{"compound": "hexagonal Mo₃ReS₈", "space_group": "#187", "system": "at 0.5 GPa", "method": "GFN1-xTB (tight binding)", "remark": "doubtful: it relaxed to a cell whose proportions differ from the given one's by over 8%", "average DOS within approximately ±0.4 eV of the Fermi level [states/eV per atom]": 0.204}
{"compound": "hexagonal ZrMn₆Al₃As₃", "space_group": "#187", "system": "(0001)-plane biaxial strain: +4.5%", "method": "SCAN", "average DOS within approximately ±0.4 eV of the Fermi level [states/eV per atom]": 0.451, "spin polarisation of the electronic states near the Fermi level [%]": -16.47, "largest local spin magnetic moment μ_spin [Bohr magnetons]": 2.552}
{"compound": "rhombohedral Hf₃Au₄", "space_group": "#148", "system": "same cell size and shape as Th₃Au₄", "method": "GGA-PBEsol", "remark": "doubtful: a control may not isolate what it is meant to, or may not be quite as described", "average DOS within approximately ±0.4 eV of the Fermi level [states/eV per atom]": 0.825}
{"compound": "orthorhombic GeWO₅", "space_group": "#51", "system": "+1.5% [100] uniaxial strain", "method": "GGA-PBE", "remark": "doubtful", "average DOS within approximately ±0.4 eV of the Fermi level [states/eV per atom]": 0.173}